First-principles data

PBEsol gives neutral V_Ba in Ba2Au3 intermetallic (R-3m, no. 166) (35-atom supercell, Au-rich conditions) a defect formation energy of 1.45 eV.
MACE-MPA-0 (machine-learned potential) gives neutral Ir_Al in V6IrAl intermetallic (Pm-3, no. 200) (pure-element reservoirs, 32-atom supercell) a defect formation energy of -1.27 eV.
HSE06 gives a neutral As vacancy (5-fold site) in La2Ir4GaAs3 (P-4m2) (30-atom cell, from the pure elements) (remark: doubtful: it includes the strain energy of another functional's geometry) a defect formation energy of 3.49 eV.
r2SCAN predicts that a neutral Ge vacancy (site 1 of 2) in GeSiC3 (Cm) (50-atom cell, from the pure elements) has a defect formation energy of -1.05 eV.
PET-MAD-S 1.6 (machine-learned potential) predicts that neutral V_Pt (site 4 of 4) in Sc2HfPt9 intermetallic (P4/mmm, no. 123) (pure-element reservoirs, 24-atom supercell) has a defect formation energy of 1.87 eV.
r2SCAN predicts that neutral Si_Ni in rhodium nickel silicide (Rh4NiSi2) (R-3m, no. 166) (pure-element reservoirs, 28-atom supercell) has a defect formation energy of -1.77 eV.
PBEsol predicts that a neutral La-on-Rh antisite in La2Rh3Zn (R-3m) (24-atom cell, from the pure elements) has a defect formation energy of 2.83 eV.
SevenNet-l3i5 (machine-learned potential) predicts that neutral H_i in tin silicide (SnSi13) (I-4m2, no. 119) (28-atom supercell, Sn-rich conditions) has a defect formation energy of 0.96 eV.
MACE-MPA-0 (machine-learned potential) gives neutral Cu_i in AcCsSSe (R3m, no. 160) (pure-element reservoirs, 28-atom supercell) a defect formation energy of 1.15 eV.
PBEsol predicts that neutral V_Sb (4-fold site) in strontium rhodium nickel antimonide (Sr2Rh4NiSb3) (P-4m2, no. 115) (pure-element reservoirs, 30-atom supercell) has a defect formation energy of 2.73 eV.
MACE-MPA-0 (machine-learned potential) gives neutral V_S (site 1 of 3) in S3TeZn4 (R3m, no. 160) (pure-element reservoirs, 32-atom supercell) a defect formation energy of 3.73 eV.
HSE06 gives neutral V_S in cesium iridium sulfide (CsIrS2) (P63/mmc, no. 194) (pure-element reservoirs, 32-atom supercell) (remark: doubtful: it includes the strain energy of another functional's geometry) a defect formation energy of 3.36 eV.